{"compound": "bixbyite yttrium oxide", "system": "hydrogen-nitrogen pair (H_i–N_O), charge -1, spin 1/2, about C1 symmetry, nucleus: Y with 6 O at 2.24 to 2.39 Å, 3.78 Å from the atom with the most spin", "method": "PBEsol on HSE06 geometries", "remark": "hardly checked against measurements for such a metal; this charge is never the stable one; the orbital term is left out, and may be large; the isotropic part lacks core polarization", "isotropic hyperfine constant a of yttrium-89 [MHz]": -27.0, "⁸⁹Y dipolar hyperfine coupling constant T (A∥ = A_iso + 2T) [MHz]": -2.53}